Ba6Si2O in P2_1/c; r²SCAN; avg. Bader charge (Ba): 1.07 e; avg. Bader charge (Si): -2.19 e; avg. Bader charge (O): -1.49 e
CaMnSnO4 in Imma; HSE; calculated band gap: 1.96 eV
K4InPu3O12 in I4/mmm; r2SCAN shifted to the HSE06 gap; refractive index at 589 nm (E ⊥ c): 2.88; c-axis refractive index at 589 nm: 2.54
Fe3Pd2Pt2 in C2/m; r²SCAN; Fe 3d contribution to N(EF) in states per eV per Fe atom: 0.71; Pd 4d contribution to N(EF) in states per eV per Pd atom: 0.32; Pt 5d contribution to N(EF) in states per eV per Pt atom: 0.30
Au4Zn3In in Pmma; r²SCAN; In 5p electron count per atom (filled states): 2.9; mean energy of the filled indium 5p states measured from the Fermi level: -4.20 eV
Cs3Sn2(SO4)2Cl3 in C2/m; r²SCAN; elastic tensor component C11: 27.1 GPa; elastic tensor component C12: 11.9 GPa; elastic tensor component C13: 12.3 GPa; elastic tensor component C22: 52.4 GPa; elastic tensor component C23: 11.1 GPa; elastic tensor component C33: 32.0 GPa
Ra3Mg2Sb4 in C2/m; r2SCAN+rVV10; optical reflectivity R at 450 nm: 40 %; optical reflectivity R at 550 nm: 36 %; optical reflectivity R at 633 nm: 34 %; optical reflectivity R at 650 nm: 34 %
VW4Mo2 in P-1; r²SCAN; imaginary dielectric function ε2 (interband only) at 3 eV: 22; imaginary dielectric function ε2 (interband only) at 5 eV: 23